Task: estimate the DFT-r2SCAN result for Fe2BaO2Se2 (C2/m).
Answer: E_f -1.52 eV/atom

Q: What does DFT-r2SCAN give for PtCaSi (P2_13)?
A: The bulk modulus B is 92 GPa.